DFT results

According to PBEsol ΔSCF on r2SCAN+rVV10 geometries, a C atom (in C9H9O3Ru; bonded to O and Ru) of the adsorbed product of the step Ru(dmbd)(CO)3 → C9H9O3Ru* + H* (Ru(dmbd)(CO)3 dissociates at a C-H bond of one of the diene's methyls; dmbd = 2,3-dimethylbutadiene) on O-covered Pt(111) (0.25 ML, fcc sites, 2×2) (areal coverage of 0.94 per square nanometer) (remark: not checked against measurements; the program warned about the relaxation's electronic state; the product may have lower forms) has a shift in carbon 1s binding energy, after adding the work function of the surface without adsorbates, from that of carbon bonded to oxygen and ruthenium in Ru(dmbd)(CO)₃ vapor of -0.81 eV.
According to r2SCAN + transition-state theory, an O vacancy holding one H in amorphous InGaZnO4 of low density (5.24 g/cm³) (mean over sites) (remark: a learned potential made the glass; not checked against measurements) has a log10 of the hop rate (s⁻¹) for the lowest-barrier jump of metal-bound H to form a hydroxyl, charge state +1, 100 °C of -2.2 and a log10 of the hop rate (s⁻¹) for the lowest-barrier jump of metal-bound H to form a hydroxyl, charge state +1, 250 °C of 2.2.